a vacancy of Zr in amorphous Zr41Si11N48, mean over sites
functional: PBEsol on r2SCAN geometries
remark: not checked against measurements; a learned potential made the glass; sites were chosen for an easy hop of the host's atom
vacancy-mediated migration barrier of an adjacent Zr atom into the empty site: 2.03 eV